Simulation summary

electron-impact ion-pair formation from gas-phase SbHCl giving SbH⁺ and Cl⁻ by CCSD(T)//ωB97X-D3(BJ) (remark: not checked against measurements) -> thermochemical threshold energy at 0 K 8.15 eV